Computed values

formula & space group & system & theory & remark & result \\
\hline
Sr2La2MgO4(O2)2 & C2/c & - & r²SCAN & - & bulk modulus 110 GPa \\
Cs2P4O11 & P21212 & - & HSE06 & - & volume 21.7 Å³/atom \\
Zr3Te4Se2 & C2/m & - & r²SCAN+D4 & - & density 5.77 g/cm³; energy above competing phases 8 meV/atom; states at Fermi level 0.07 per eV per atom \\
ZnHf2S4 & Pmma & no spin & r²SCAN & - & formation energy -1.50 eV/atom \\
Ru3Ir & P63/mmc & - & r²SCAN & - & bulk modulus 353 GPa \\
Sn4As & R-3m & start: r²SCAN & G₀W₀@r²SCAN & - & lifetime of electrons at 2 eV by G0W0 9.6 fs; inelastic mean free path of electrons at 2 eV by G0W0 14.3 nm; lifetime of holes at 2 eV by G0W0 7.5 fs; inelastic mean free path of holes at 2 eV by G0W0 6.9 nm; inelastic mean free path of electrons at 5 eV by G0W0 2.8 nm \\
Y2ZrN3 & P-3m1 & - & r²SCAN & - & least plasma energy over polarisations 3.57 eV; ratio of the second-greatest to the greatest of the three principal plasma energies 1; share of sunlight that a flat surface absorbs 46 %; transmittance of daylight through a film 200 nm thick 25 %; plasmonic quality −ε1/ε2 at 555 nm 0.00; reflectance at 555 nm 4 % \\
Hf2Co3Ni & R-3m & j: 1.4, double counting: fixed, bands: r2scan, kelvin: 600 & r²SCAN+DMFT at 600 K with J = 1.4 eV and a fixed double counting & with mostly assumed scattering & paramagnet's electronic thermal conductivity at 600 K by DMFT 22.5 W/(m K) \\